Calculated properties

substitutional H on an O site (H_O) in low-density amorphous InGaZnO4 (5.24 g/cm³), q = -1, H–Zn = 1.62 and 1.69 Å, nearest O at 2.60 Å from H
functional: r2SCAN
remark: a learned potential made the glass; this method's wavenumbers just missed their lab check
ω_max of H (harmonic): 1810 cm^-1
Bader charge of H: -0.44 e